Simulation summary

## cubic beryllium telluride in F-43m, antimony substituting for tellurium
r2SCAN+rVV10, against HSE06's band edges results
acceptor level position above Ev: 0.66 eV
distance of the deepest charge transition level from the closer band edge: 0.66 eV

## rhombohedral manganese hafnium nitride (Mn3Hf2N5) in R-3m
r²SCAN results
rigidity modulus: 80 GPa
tensile modulus: 211 GPa

## monoclinic barium strontium niobium fluoride (BaSr2Nb6F20) in C2/c
r²SCAN results
volumetric mass density: 4.34 g/cc
signed distance to the hull of all other phases (positive above): 30 meV/atom
cohesive energy Ec: 5.46 eV atom⁻¹

## rhombohedral lanthanum silicide (La3Si2) in R-3
r²SCAN results
enthalpy of formation: -0.66 eV atom⁻¹

## orthorhombic B2Se4Sr in Cccm
r²SCAN results
rigidity modulus: 24 GPa
tensile modulus: 61 GPa

## Mg11RuW12O48 in P2
r2SCANh results
enthalpy of formation: -2.56 eV atom⁻¹

## cubic hafnium tungsten telluride (HfW4Te8) in F-43m
r2SCAN+rVV10 results
mean atomic volume: 26.2 Å^3/atom

## Sr2IrBe in R3m
r²SCAN results
volumetric mass density: 5.37 g/cc
signed distance to the hull of all other phases (positive above): 45 meV/atom
cohesive energy Ec: 3.94 eV atom⁻¹
DOS at EF: 0.67 per eV per atom

## triclinic CrN33O15Zr31 in P1
r2SCAN, from the elastic constants results
vL (polycrystal): 7.61 km/s
transverse elastic wave velocity vt of the polycrystalline material: 4.08 km/s
elastic Debye temperature: 577 K

## rock-salt hafnium carbide
r2SCAN+rVV10 results
enthalpy of formation: -1.12 eV atom⁻¹
measured: formation enthalpy -208 kJ/mol, or -1.08 eV/atom (fcc metal sublattice, 298 K)

## CaDy2O4 in Fd-3m
HSE06 results
remark: 4f levels left out
calculated band gap Eg: 5.67 eV

## orthorhombic AcBaNO3Si in Pnma
r²SCAN results
magnetization M: 0.00 μB/atom

## orthorhombic HgO5Te2 in Pbcn
r²SCAN results
volumetric mass density: 6.36 g/cc
signed distance to the hull of all other phases (positive above): 50 meV/atom
cohesive energy Ec: 3.27 eV atom⁻¹

## tetragonal dysprosium scandium silicide (Dy2ScSi2) in P4/mbm
r²SCAN results
compression modulus: 89 GPa

## GdInBr6 in C2
r2SCAN+rVV10 results
volumetric mass density: 4.74 g/cc
signed distance to the hull of all other phases (positive above): 28 meV/atom
cohesive energy Ec: 3.51 eV atom⁻¹

## Pd2AlO6 in Pbcn, (121) surface
r²SCAN results
workfunction: 6.57 eV

## tetragonal zinc aluminum arsenide (Zn3Al2As4) in P-42m
r2SCAN+rVV10 results
rigidity modulus: 37 GPa
tensile modulus: 95 GPa

## Ti2Si3As in Cmcm
r²SCAN results
mean atomic volume: 15.0 Å^3/atom

## hexagonal KNO2Zr2 in P63/mmc
r²SCAN results
enthalpy of formation: -2.33 eV atom⁻¹

## rhombohedral chromium titanium nitride (CrTiN2) in R-3m, (10-17)-oriented surface
r²SCAN results
surface energy γ: 1.90 J/m^2

## BaSr5V2O8(AsO4)2 in P-1
HSE06 results
calculated band gap Eg: 5.52 eV

## orthorhombic niobium rhodium silicide (NbRhSi) in Pnma
r²SCAN results
enthalpy of formation: -0.93 eV atom⁻¹

## schafarzikite-type MgO4Sb2, ion: Cu, by: interstitial, directions: 1
a search for hops corrected in HSE06 (with a learned potential, which alone relaxed some or all structures) results
HSE06 migration barrier of interstitial Cu along the lowest-energy path: 0.27 eV

## triclinic magnesium zinc titanium sulfide (Mg11Zn4TiS16) in P1
r²SCAN results
rigidity modulus: 22 GPa
tensile modulus: 60 GPa

## rhombohedral scandium oxide in R-3c
PBE0 results
enthalpy of formation: -3.71 eV atom⁻¹
measured: Sc2O3 (Ia-3): formation enthalpy -1906.7 kJ/mol (298 K)

## SnTa4O11 in P6322
HSE06 results
calculated band gap Eg: 3.34 eV

## hexagonal BFMg2N2 in P-6m2, face: (0 0 1)
r2SCAN+rVV10 results
surface energy weighted by Wulff facet area fractions: 1.04 J/m^2
fraction of the Wulff shape covered by the predominant {hkl} family: 60 %
ECS flatness: 1.12
elongation of the equilibrium crystal habit: 1
Wulff crystal sphericity: 0.85
formation energy of a 5 nm nanoparticle: -1.661 eV atom⁻¹

## hexagonal lithium tantalum oxide (LiTaO2) in P63/mmc
r²SCAN results
rigidity modulus: 118 GPa
tensile modulus: 290 GPa

## rhombohedral strontium palladium selenide (Sr4PdSe3) in R-3m
r²SCAN results
rigidity modulus: 26 GPa
tensile modulus: 66 GPa

## orthorhombic cesium strontium fluoride (Cs2SrF4) in Pbam, (1 0 1)-oriented surface
r²SCAN results
surface energy γ: 0.30 J/m^2

## NH4Mo6S12·3NH3 in P1
r2SCAN+rVV10 results
calculated band gap Eg: 0.00 eV

## NiAl32Sb32 in P-43m
HSE06 results
calculated band gap Eg: 1.21 eV